Simulation summary

orthorhombic Hf₅NbRu₆(001) surface [Immm, No. 71], 20.3 Å thick film; BEEF-vdW (remark: doubtful: it includes the strain energy of another functional's geometry); surface formation energy: 2.20 J/m²
tetragonal Ge₂HfNi₂(100) surface [P4/nmm, No. 129], 7.5 Å thick film; HSE06 (remark: doubtful: it includes the strain energy of another functional's geometry); surface formation energy: 1.68 J/m²
tetragonal CoHfSi(100) surface [I4/mmm, No. 139], 9.2 Å thick film; mBEEF (remark: doubtful: it includes the strain energy of another functional's geometry); surface formation energy: 2.58 J/m²
orthorhombic Rh₃Ta₂(010) surface [Fdd2, No. 43], 9.8 Å thick film; LDA (remark: doubtful: it includes the strain energy of another functional's geometry); surface formation energy: 3.34 J/m²
MoAs2 [C2/m], (010) surface, 4.9 Å film; PET-OMat-S (machine-learned potential); surface formation energy: 1.31 J/m²
ScTi2Ga4 [I4/mmm], (101) surface, 8.3 Å film; PET-OMat-S (machine-learned potential); surface formation energy: 1.29 J/m²
tetragonal NNi₂Si₂Sr(100) surface [I4/mmm, No. 139], 7.6 Å thick film; vdW-DF2 (remark: doubtful: it includes the strain energy of another functional's geometry); surface formation energy: 1.13 J/m²
tetragonal Cu₄Ni(101) surface [I4/mmm, No. 139], 9.9 Å thick film; vdW-DF-cx (remark: doubtful: it includes the strain energy of another functional's geometry); surface formation energy: 2.58 J/m²
Nb2CoAl3 [P63/mmc], (10-10) surface, 13.3 Å film; r²SCAN-L (remark: doubtful: it includes the strain energy of another functional's geometry); surface formation energy: 1.99 J/m²
tetragonal AlPd₂Y₂(101) surface [P4/mbm, No. 127], 11.7 Å thick film; HSE06 (remark: doubtful: it includes the strain energy of another functional's geometry); surface formation energy: 1.24 J/m²
monoclinic C₂PS₃Y₆(010) surface [C2/m, No. 12], 11.3 Å thick film; MACE-MPA-0 (machine-learned potential); surface formation energy: 1.60 J/m²
Co2Ga2Sn [P-3m1], (0001) surface, 4.9 Å film; PBEsol; surface formation energy: 1.55 J/m²
ZrAuGa [Pnma], (001) surface, 11.8 Å film; HSE06 (remark: doubtful: it includes the strain energy of another functional's geometry); surface formation energy: 2.10 J/m²
orthorhombic BiNi(100) surface [Cmcm, No. 63], 9.2 Å thick film; PBEsol; surface formation energy: 0.89 J/m²
orthorhombic CTiV₂(010) surface [Cmcm, No. 63], 13.0 Å thick film; SevenNet-0 (machine-learned potential); surface formation energy: 2.44 J/m²
rhombohedral N₂TaY(10-10) surface [R-3m, No. 166], 4.6 Å thick film; N12 (remark: doubtful: it includes the strain energy of another functional's geometry); surface formation energy: 2.24 J/m²
cubic V(111) surface [Im-3m, No. 229], 16.2 Å thick film; HSE12 (remark: doubtful: it includes the strain energy of another functional's geometry); surface formation energy: 2.83 J/m²; vs experiment: V (bcc, Im-3m): mean surface energy 2.5 J/m²
tetragonal CaHfIr(100) surface [P4/nmm, No. 129], 9.0 Å thick film; r²SCAN+SOC (remark: doubtful: it includes the strain energy of another functional's geometry); surface formation energy: 1.29 J/m²
LaCuO3 [P21/c], (001) surface, 12.5 Å film; r²SCAN+D4; surface formation energy: 1.01 J/m²
hexagonal Fe₃Sn(10-10) surface [P6₃/mmc, No. 194], 4.6 Å thick film; HSE06 (remark: doubtful: it includes the strain energy of another functional's geometry); surface formation energy: 1.01 J/m²
monoclinic Ag₆Ga₅Zn(010) surface [C2/m, No. 12], 4.4 Å thick film; LDA (remark: doubtful: it includes the strain energy of another functional's geometry); surface formation energy: 1.11 J/m²
tetragonal Al₄Ir₂NiRu(110) surface [P4mm, No. 99], 6.3 Å thick film; SOGGA (remark: doubtful: it includes the strain energy of another functional's geometry); surface formation energy: 2.44 J/m²
orthorhombic BiCuO₃(100) surface [Pnma, No. 62], 6.6 Å thick film; HSE06 (remark: doubtful: it includes the strain energy of another functional's geometry); surface formation energy: 0.29 J/m²
CaLa2Pt2 [P4/mbm], (100) surface, 11.9 Å film; PBEsol; surface formation energy: 1.05 J/m²
cubic PoSe₃(001) surface [Im-3m, No. 229], 17.6 Å thick film; HSE06 (remark: doubtful: it includes the strain energy of another functional's geometry); surface formation energy: 0.13 J/m²
orthorhombic CaCuIrLa(010) surface [Amm2, No. 38], 10.1 Å thick film; BEEF-vdW (remark: doubtful: it includes the strain energy of another functional's geometry); surface formation energy: 1.12 J/m²
hexagonal S₄Ta₃(0001) surface [P6₃/m, No. 176], 6.6 Å thick film; PBEsol; surface formation energy: 1.19 J/m²
FeCo3Ga2 [P4/mmm], (110) surface, 4.0 Å film; HSE06 (remark: doubtful: it includes the strain energy of another functional's geometry); surface formation energy: 1.42 J/m²
NaMg2AlS4 [I-42m], (100) surface, 9.0 Å film; BLYP (remark: doubtful: it includes the strain energy of another functional's geometry); surface formation energy: 0.66 J/m²
orthorhombic LaPt₂Y(010) surface [Amm2, No. 38], 3.8 Å thick film; PBEsol; surface formation energy: 1.16 J/m²
CoPdSi [P4/nmm], (100) surface, 14.0 Å film; BEEF-vdW (remark: doubtful: it includes the strain energy of another functional's geometry); surface formation energy: 1.97 J/m²
hexagonal IrLaZn(11-20) surface [P-6m2, No. 187], 8.6 Å thick film; r²SCAN+D3(BJ)-ATM+SOC; surface formation energy: 1.26 J/m²